Calculated properties

Hf5In3, (110) film, about 11 Å thick ({100} on the underlying cubic axes), with Mg for the outermost In; HSE06; calculated band gap Eg: 0.00 eV
rhombohedral AcTlSe2 (11-20) surface (R-3m), 4.5 Å thick film; sX-LDA; calculated band gap Eg: 2.46 eV
hexagonal LiAuC2 (11-20) surface (P-6m2), 9.4 Å thick film; LDA; calculated band gap Eg: 1.35 eV
tetragonal ordered RuGe0.25Si0.75 (P4/mmm); HSE06; calculated band gap Eg: 0.00 eV